amorphous GeO2, reaction Ge-O + NH3 → Ge-NH2 + H-O of one molecule with one Ge-O bond, mean over 3 typical bonds by r2SCAN on r2SCAN+rVV10 geometries (remark: barely checked against measurements; a learned potential made the glass; probably about 0.2 eV too low, to judge by coupled cluster on molecules; at some sites the attacked bond doesn't fully break; a higher saddle may lie on the way; at some sites it includes a lasting rearrangement of the glass; at some sites a higher saddle may lie on the way) → ΔE‡ (relative to the separated gas molecule and glass) 1.07 eV
reaction of Rh(OH)2F4 with H2O to form Rh(OH)3F3 and HF in the gas phase by PW6B95-D3(BJ)//ωB97X-D3(BJ) (remark: the same calculation in ωB97M-V missed its lab check on activation energies) → activation enthalpy ΔH‡ at 298 K (quartet pathway, relative to isolated reactants) 44.4 kJ mol⁻¹
organosilicate glass (SiCOH) with one methyl group to three Si (modelled as Si30C10O55H30), reaction Si-CH3 + H2S → Si-SH + CH4 of one molecule with one Si-CH3 bond, at one 1.84 Å bond picked for a low transition state, with the attacked Si bonded to 3 O and 1 C, and the leaving C to 3 H and 1 Si at angles of 109°, 111° and 112° to the bond by r2SCAN+rVV10 (remark: this method missed its lab check on reaction energies; the glass is a bond-switching model) → reaction energy (relative to the gas-phase molecule and pristine glass, by-product in the gas phase, negative if exothermic) -0.62 eV
cubic Y2O3 (Ia-3), N on O's site next to N on O's site, charge +2, spin 1, about C2 symmetry, nucleus: O with 4 Y at 2.18 to 2.37 Å, 3.45 Å from the atom with the most spin, mean of 2 alike by r2SCAN on HSE06 geometries (remark: in a test radical the isotropic part was over 25% off the all-electron value) → isotropic hyperfine interaction with the oxygen-17 nucleus -0.97 MHz, uniaxial hyperfine constant b of the oxygen-17 nucleus (A∥ = a + 2b) -0.73 MHz
amorphous Ga-Zn oxide (Ga:Zn = 2:1), O atom (bonded to 2 Ga and 1 Zn at 1.83 to 1.97 Å) (the higher in coupling of 2 such), defect-free, quenched sample 4 by HSE06 on r2SCAN geometries (remark: such values missed their lab check; a learned potential made the glass) → ¹⁷O quadrupolar coupling constant C_Q 5.99 MHz
hydroxylated α-cristobalite SiO2(101) (single silanols, 4.9 OH/nm²), band of the Si-O stretch of O bonded to Hf and Si (mixed with the Hf-O stretch of O bonded to Hf and Si; one mode per cell) at the reacting site before the step O-HfI3* + H → O-HfI2* + HI (earlier: HfI4 binds at O-H and loses I as HI), 1.6 nm² surface cell by PBEsol → mean bond distance of the stretching bonds 1.632 Å
F-covered monoclinic ZrO2(-111), 18.0 F atoms/nm², ligand transfer F* + AlCl(CH3)2 → Cl* + AlF(CH3)2, which hands Cl to a top Zr atom (originally bonded to 5 F and 3 O; already with 1 Cl in place of as many F), 1.33 nm² supercell by ωB97M-V//r2SCAN+rVV10 (remark: r2SCAN+rVV10 missed its lab check on barriers; a lower path may exist; the starting surface has a lower form; the surface is metastable, as it has a lower form) → barrier height measured from the adsorbed state 0.76 eV, energy of the TS referenced to the separated reactants -0.73 eV, reverse activation energy from the adsorbed products 0.23 eV
zinc-blende ZnSe (F-43m), Sn on Zn's site, charge +2, atom: Zn with 4 Se at 2.42 to 2.55 Å, 4.1 Å from the defect by HSE06 ΔSCF on r2SCAN geometries (remark: such values missed their lab check, which had only other elements) → E_B(Zn 2p) − E_B(Zn 2p, perfect crystal) 0.76 eV
3C-silicon carbide (F-43m, cubic), Y substituting for Si (Y_Si), defect conc. 1E20/cm3, q = +1, 2 unpaired e⁻, excl. free-carrier scattering by HSE06 (partly with r2SCAN force constants) + T-matrix and Boltzmann transport (remark: the same calculation in r2SCAN missed its lab check on dopants that give free carriers; the defect's scattering is probably a little low; leaves out scattering by the defect's spin or reorientation; may not be converged in the phonon mesh; from a small supercell, whose images affect the defect strongly) → phonon thermal conductivity degradation (T = 300 K) 68 %, added lattice thermal resistivity Δ(1/κ_L) at 300 K 4.0 m K/kW
Si(001)-(2×1):H surface, apart from the reacting sites, reaction P(SiH3)3(g) → P(SiH3)2* + SiH3* (dissociative adsorption) at neighbouring atoms of two dimers in one row (bare Si and bare Si), 2.36 nm² supercell by rev-vdW-DF2//r2SCAN+rVV10 (remark: not checked against measurements) → adsorption energy before reaction (negative if bound) -1.58 eV, ΔE_rxn from the separated reactants to the product -2.83 eV
a free-standing (-111) film of 6 cation layers cut from monoclinic (P21/c) HfO2, with 2 H2O taken up on each face, doped with 1 Ti for Hf per 44 Å² cell, dopants in the middle layers by LDA on r2SCAN+rVV10 geometries (remark: not checked against measurements; sensitive to the arrangement of H) → size of the change in the vacuum-level discontinuity caused by doping 0.10 eV
BaF2(111), reaction BaCl* + F* + HCl(g) → BaCl2* + HF(g) at a top Ba atom (originally bonded to 7 F), 1.48 nm² cell by rev-vdW-DF2//r2SCAN+rVV10 (remark: not checked against measurements) → reaction energy of the ligand uptake step -0.13 eV
copper (Cu) (Fm-3m, cubic), randomly distributed Ni_Cu substitutional defects, defect-to-lattice-site ratio 5.8:100 by PBEsol → typical Ni–Ni nearest-neighbor distance 3.21 Å, typical interatomic distance from nickel to the closest copper atom 2.49 Å, typical Cu–Cu nearest-neighbor distance 2.50 Å
a-Ga-Zn-O (cation ratio Ga:Zn = 5:1), Ga atom (bonded to 5 O; 3.62 Å from the defect) at an O vacancy holding one H (charge +1; as H on metal; the missing O was bonded to 3 Ga; nearest metals Ga at 1.6 Å, Ga at 1.9 Å, Ga at 3.0 Å, Ga at 3.2 Å and Ga at 3.6 Å) by LAK on r2SCAN geometries (remark: such values missed their lab check; a learned potential made the glass; includes a lasting rearrangement of the glass) → gallium-71 quadrupolar coupling C_Q -13.7 MHz
polar orthorhombic (Pca21) HfO2 with Y on 12.5% of the cation sites and compensating vacancies on 3.12% of the O sites, with the dopants filling adjacent cation planes in turn, normal to the polar phase's b axis, stress-free, Hf28Y4O62 cell by r2SCAN+rVV10 → ⟨ε^S⟩, static relative permittivity 21.7, clamped static relative permittivity along a (long axis) 19.3, low-frequency dielectric constant along [010], clamped cell 22.0, static k value along the polar c axis at fixed strain 24.0
the aqueous cleavage of the Zr-O bond of Zr(OH)3-OZr(OH)3 (a cluster model of ZrO2) by HF2⁻, 4 further explicit waters, etchant at 1 mol/L, a path on which the metal first binds the new group by r2SCAN-D4/SMD//B3LYP-D4 (remark: this method missed its lab check; the change with temperature is unreliable; the metal has fewer neighbors than in many solids, so may react far more easily than its film; the metal may hold too few waters; ωB97M-V's barriers on metals are below measured ones; forms with a further bridge, which can be much lower, were left out) → per-bond log10 TST rate (rate in s⁻¹) for 1 M etchant at T = 80 °C 5.5
one He atom on free-standing monolayer 1H-MoS2 with a vacancy of one Mo and three of its S neighbours (cut from the upper face) by r2SCAN+rVV10 (remark: the defect has reconstructed, with an atom moved to another site) → vibrational zero-point correction to the saddle-point energy for permeation, measured from the free gas 0.080 eV
wurtzite aluminum nitride (P63mc, hexagonal), defect pair of Sc substituting for Al and Ti substituting for Al (Sc_Al–Ti_Al), charge -1, spin 1, about Cs symmetry, nucleus: Al with 4 N at 1.81 to 1.91 Å, 3.18 Å from the atom with the most spin, mean of 2 alike by PBEsol on HSE06 geometries (remark: the isotropic part lacks core polarization) → isotropic component of the aluminum-27 hyperfine interaction 10.3 MHz, ²⁷Al dipolar hyperfine coupling b (A_∥ = a_iso + 2b) 0.66 MHz
cubic scandium oxide (Ia-3, cubic), N substituting for O (N_O), total magnetization (μB): 2 for q = +3, 1 for q = +2 by HSE06 (remark: one charge is never the lowest (negative U); such energies were too low in their lab check) → E_em for electron capture at q = +3 (vertical, if radiative) 3.19 eV, vertical valence-band-to-defect transition energy, initial charge +3 2.52 eV
reaction Si3H8* → SiH3SiH2* + SiH3* on Ni/Si-terminated NiSi(111) precovered with 8.6 CO per nm², supercell area of 1.16 nm² by rev-vdW-DF2 (remark: this method missed its lab check on clean surfaces' barriers; the surface itself rearranges; the layer rearranges into a higher form than its reference, and a lower one may exist; the barrier may be too high, as the path starts above the reactants' lowest state) → E_a,rev (from separately adsorbed products) 3.26 eV
a-In-Ga-O (cation ratio In:Ga = 2:1), Ga atom (bonded to 5 O; 3.08 Å from the defect) at an O vacancy (charge +2; the missing O was bonded to 3 Ga; nearest metals Ga at 2.2 Å, Ga at 2.5 Å, Ga at 2.6 Å, Ga at 2.8 Å and Ga at 3.1 Å) by LAK on r2SCAN geometries (remark: such values missed their lab check; a learned potential made the glass; the structure isn't a minimum in HSE06; the sign means little, as η is near 1) → gallium-71 quadrupolar coupling C_Q -22.4 MHz
hydroxylated m-HfO2(-111) surface (OH coverage: 2.3 nm⁻² terminal, 2.3 nm⁻² bridging), band of the bend of OH bonded to Ga and Hf (mixed with the rock of CH3 bonded to C; the higher in wavenumber of 2 such; one mode per cell) at the reacting site after the step O-H* + GaEt3 → O-GaEt2* + C2H6, 1.3 nm² surface cell by rev-vdW-DF2 (remark: not checked against measurements; the product may have lower forms) → integrated IR absorption intensity per cell, polarised along the surface normal 17 km/mol
wurtzite gallium nitride, defect pair of Mn substituting for Ga and Sn substituting for Ga (Mn_Ga–Sn_Ga), charge +1, spin 2, about C1 symmetry, nucleus: N with 2 Ga at 1.94 to 1.95 Å, 1 Sn at 2.02 Å and 1 Mn at 2.06 Å, 2.06 Å from the atom with the most spin by PBEsol on HSE06 geometries → isotropic part of the nitrogen-14 hyperfine tensor 5.39 MHz, ¹⁴N dipolar HFCC A_dip (A∥ = A_iso + 2A_dip) 0.82 MHz, quadrupolar coupling constant C_Q for nitrogen-14 -1.41 MHz, net unpaired spin inside the atomic Voronoi polyhedron 0.103 electrons
F segregated at the Σ3 (111)[1-10] symmetric tilt grain boundary in fcc Al, solute coverage of one atom per 0.83 nm² by PBEsol (remark: only its sign in r2SCAN was checked against measurements) → change in ideal work of separation per segregant atom, Rice-Wang thermodynamic model, segregant at its most favourable site on either fracture surface (negative if embrittling) -1.53 eV